Calculated properties

Calculations on a neutral Mo-on-Ir antisite in MoIrSi in Pnma (24-atom cell) with PBEsol yield an electronic density of states near the Fermi level (within about 0.4 eV) of 0.729 states/eV per atom.